## orthorhombic ordered Ga0.5Al0.5N(210) (Pna2_1)
r2SCAN meta-GGA results
surface energy per unit area: 2.21 J m-2